Simulation summary

MS-B86bl run on HfB (hafnium monoboride) (Cmcm, #63) finished: volume = 12.9 A^3/atom
HSE06 run on InAl3Sb2As2 (R3m, #160) finished: me* = 0.09 m_e
r2SCAN run on MgSn5 (P-62m, #189), uniaxially strained by +1.5% along [0001] finished: calculated VBM–CBM gap = 0.00 eV
BEEF-vdW run on In2Te (P-3m1, #164) finished: volume = 35.5 A^3/atom
LDA run on Ti2PdAg (Fm-3m, #225), with the lattice vectors of Sc2PdAg finished: density of states within about 0.2 eV of the Fermi energy = 1.917 states/eV per atom, average Fermi velocity = 1.992 10⁵ m/s, DOS spin polarization near EF = 9.50 %, highest spin moment of any atom = 0.200 μ_B
HSE06 run on Y3Ru2Au (P4/mmm, #123), uniaxially strained by +1.5% along [100] finished: lowest ω_opt(Γ) (< 0 if imaginary) = 65.21 1/cm
r2SCAN+rVV10 run on MnRhCoSi (F-43m, #216) finished: density of states within about 0.2 eV of the Fermi energy = 0.235 states/eV per atom, average Fermi velocity = 6.840 10⁵ m/s, DOS spin polarization near EF = 93.29 %, highest spin moment of any atom = 3.517 μ_B
PBEsol run on Pt2LiB (P-3m1) finished: calculated VBM–CBM gap = 0.00 eV
SCAN+rVV10 run on Pd2SO (Fmmm, #69) finished: volume = 15.2 A^3/atom
r2SCAN run on TiGeO4 (P21212, #18) finished: lowest ω_opt(Γ) (< 0 if imaginary) = 165.8 1/cm, κl,avg (300 K) = 10.07 W/m-K, isotropic average of the lattice thermal conductivity tensor at room temperature in the absence of isotopic disorder = 10.18 W/m-K
PET-OMat-S (machine-learned potential) run on Mg2SiS4 (Fd-3m, #227) finished: heat of formation = -1.00 eV/atom
vdW-DF-cx run on BaAu2P4 (I4/mmm) finished: lowest ω_opt(Γ) (< 0 if imaginary) = 29.68 1/cm